MACE-MPA-0 (machine-learned potential) gives a neutral Zn antisite on the Bi site in Bi<sub>2</sub>ZnO<sub>6</sub> (space group P-31m) (27-atom cell, from the pure elements) a formation energy of 2.30 eV. MACE-MPA-0 (machine-learned potential) gives the neutral Ag vacancy in SnAg<sub>2</sub>CaS<sub>4</sub> (space group I-42m) (32-atom cell, from the pure elements) a formation energy of 0.58 eV. HSE06 hybrid DFT gives the neutral Ge vacancy (site 3 of 6) in ordered Sn<sub>0.25</sub>Ge<sub>0.75</sub> (space group C2/m) (32-atom cell, Sn-rich) (remark: doubtful: it includes the strain energy of another functional's geometry) a formation energy of 2.80 eV. r2SCAN meta-GGA predicts that the neutral Ca vacancy (site 1 of 2) in Ca<sub>2</sub>KO<sub>6</sub>I (space group R3) (40-atom cell, from the pure elements) has a formation energy of 9.82 eV. OFR2 gives a neutral Hf-on-Sn antisite in HfSnSi2O8 (space group Cmmm) (48-atom cell, from the pure elements) (remark: doubtful: it includes the strain energy of another functional's geometry) a formation energy of -5.57 eV. OFR2 gives a neutral Sr antisite on the Nb site in Nb<sub>4</sub>Sr<sub>3</sub>O<sub>12</sub> (space group Im-3) (38-atom cell, from the pure elements) (remark: doubtful: it includes the strain energy of another functional's geometry) a formation energy of 1.33 eV. DFT-LDA gives the neutral Se vacancy (site 3 of 5) in ordered GaTe<sub>0.375</sub>Se<sub>0.625</sub> (space group Cm) (32-atom cell, from the pure elements) (remark: doubtful: it includes the strain energy of another functional's geometry) a formation energy of 3.12 eV. TM gives the neutral O vacancy in fluorite plutonia (24-atom cell, Pu-rich) (remark: doubtful: it includes the strain energy of another functional's geometry) a formation energy of -0.91 eV.